[BLYP] CdCaBaSb2 (space group Cmc2_1, no. 36), neutral V_Ba, vs. pure elements, 30 atoms/cell (remark: doubtful: it includes the strain energy of another functional's geometry): defect formation enthalpy ΔH_f = 3.60 eV